Computed values

When YRuPd2B (space group P4/mmm) is calculated with DFT (r2SCAN), the V/N is 15.1 Å³/atom.